DFT results

Within PET-MAD-S 1.6 (machine-learned potential), Nb3Ta7 (space group C2/m) (remark: without LO-TO splitting) is found to have a highest zone-center phonon frequency of 170 cm⁻¹.
Within SevenNet-0 (machine-learned potential), Sr2Sc2O5 (space group P4/mmm) (remark: without LO-TO splitting) is found to have a highest zone-center phonon frequency of 713 cm⁻¹.